Computed values

We ran r²SCAN on orthorhombic MgGeSbAs in I2_12_12_1 (m/n superlattice, m = 1, n = 1) and found that its directionally averaged hole effective mass (harmonic mean) is 0.145 m_e.
When TiGeO4 in P-421m (2 + 2 superlattice) is calculated with HSE, the V/N is 10 A^3/atom.
We ran rev-vdW-DF2 on Ge2InGaBi2Se2 in P3m1 (1 + 1 superlattice) and found that its E_f is -0.2 eV/atom.
We ran GGA-PBEsol on monoclinic BaSrCa4SeTe5 in Cm (m/n superlattice, m = 1, n = 1) and found that its directionally averaged hole effective mass (harmonic mean) is 0.334 m_e.
When tetragonal TiNbAl2 in P4/mmm (m/n superlattice, m = 1, n = 1) is calculated with GGA-PBEsol, the C33 is 200.3 GPa, the C44 is 119.7 GPa, the Poisson's ratio ν_H in the Hill approximation is 0.289, the polycrystalline P-wave velocity is 6.717 km/s, the polycrystalline transverse sound velocity is 3.659 km/s and the Θ_D (elastic) is 481.5 K.
We ran CAM-B3LYP on K6OSeS in P-3m1 (2 + 2 superlattice) and found that its E_onset (α = 10 μm⁻¹) is 6.420 eV, its reflectance at 589 nm is 6.244 %, its index of refraction at 589 nm is 1.666, its optical extinction coefficient at a wavelength of 589 nm is 0.000, its index of refraction at 193 nm is 2.060 and its optical extinction coefficient at a wavelength of 193 nm is 0.152.
When monoclinic Sc3CuPt in P2/c (m/n superlattice, m = 2, n = 2) is calculated with PET-MAD-S 1.6 (machine-learned potential), the V/N is 20 A^3/atom.
When monoclinic Hf2CuPd in P2_1/m (m/n superlattice, m = 2, n = 2) is calculated with PET-OMAD-S (machine-learned potential), the VRH shear modulus G is 59.32 GPa, the Hill-averaged Young's modulus is 155.1 GPa, the Poisson's ratio ν_H in the Hill approximation is 0.307, the polycrystalline P-wave velocity is 4.080 km/s, the polycrystalline transverse sound velocity is 2.151 km/s and the Θ_D (elastic) is 278.1 K.